Within DFT (PBEsol), Ti2CrCoPt2Al2 in P4mm, tetragonal is found to have a V/N of 13.6 Å³/atom.
In the lab, FeSi2 (Cmce) shows a formation enthalpy of -81.2 kJ/mol, or -0.281 eV/atom (298 K). Within HSE06 hybrid DFT, FeSi2 in Fm-3m (remark: doubtful: it includes the strain energy of another functional's geometry) is found to have a heat of formation of 0.23 eV/atom.
Within PET-MAD-S 1.6 (machine-learned potential), Mg2Au2Ga in Fdd2 is found to have a G_VRH of 21.53 GPa, a Young's modulus (Voigt–Reuss–Hill average) of 58.46 GPa, a relative energy vs. the Immm polymorph of 21.44 meV atom⁻¹, a Poisson's ratio (Voigt–Reuss–Hill average) of 0.358, a polycrystalline longitudinal elastic wave velocity vl of 3.256 km/s and a transverse sound velocity vt of the polycrystalline aggregate of 1.533 km/s.
RbMgAuTe2 in I-4m2, tetragonal (in the RbMgAgTe2 lattice) was studied in DD-RSH-CAM, where its theoretical energy gap equals 1.96 eV.
Within r2SCAN meta-GGA, Cs2CdSnTeSe3 in Cm, monoclinic (in the Cs2ZnSnTeSe3 lattice) is found to have a reciprocal of the direction-averaged inverse hole effective mass of 0.638 mₑ.
lead monotelluride in Pm-3m, cubic (P = 4.5 GPa) was studied in DFT (PBEsol), where its mean density of states in a window of roughly ±0.2 eV centred on EF equals 0.632 states/eV per atom and its average Fermi velocity equals 7.553 10⁵ m/s.
Within GAM, SrCoCu4 in P-6m2, hexagonal is found to have a magnetization M of 0.19 Bohr magnetons per atom.
Na2LiWO3F3 in R3 was studied in DFT (PBEsol), where its theoretical energy gap equals 4.43 eV.